DFT results

- tetragonal Nb₅SiSb₂(310) in I4/mcm: r²SCAN+rVV10 E_surf 2.03 J/m²
- NaCs₂SbCl₆ double perovskite(311) in Fm-3m: r²SCAN+rVV10 E_surf 0.31 J/m²